Computed values

* C11H7AuIN (P-1), at 2 GPa: rVV10 (remark: doubtful: the cell isn't fully relaxed; without LO-TO splitting) highest Γ-point phonon frequency 3140 cm^-1
* Ag7Zn3 (C2/m): PET-OMat-S (machine-learned potential) (remark: without LO-TO splitting) highest Γ-point phonon frequency 172 cm^-1
* Zr2VSi2 (P4/mbm): PET-OMAD-S (machine-learned potential) (remark: without LO-TO splitting) highest Γ-point phonon frequency 430 cm^-1
* BiPb2TaO6 (I4/m): MACE-MPA-0 (machine-learned potential) (remark: without LO-TO splitting) highest Γ-point phonon frequency 731 cm^-1
* ZrScGa4 (P6/mmm): HSE06 (remark: without LO-TO splitting) highest Γ-point phonon frequency 268 cm^-1
* KNiGaF6 (P312): PET-OMat-S (machine-learned potential) (remark: without LO-TO splitting) highest Γ-point phonon frequency 486 cm^-1
* Pt2CoAl4 (P4/mmm): HISS (remark: without LO-TO splitting) highest Γ-point phonon frequency 365 cm^-1
* MgZnS2 (P-4m2), +0.75% biaxial strain in the (001) plane: PBEsol (remark: without LO-TO splitting) highest Γ-point phonon frequency 348 cm^-1
* BaCa4Bi2O2 (Pmm2): SevenNet-0+D3(BJ) (machine-learned potential) (remark: without LO-TO splitting) highest Γ-point phonon frequency 373 cm^-1
* CaLiAs (P-6m2): PET-OMAD-S (machine-learned potential) (remark: without LO-TO splitting) highest Γ-point phonon frequency 449 cm^-1
* ZrTaCrC (P-6m2): PET-OMat-S (machine-learned potential) (remark: without LO-TO splitting) highest Γ-point phonon frequency 569 cm^-1
* Pt2Ni3Pb4 (P3m1): MACE-MPA-0 (machine-learned potential) (remark: without LO-TO splitting) highest Γ-point phonon frequency 205 cm^-1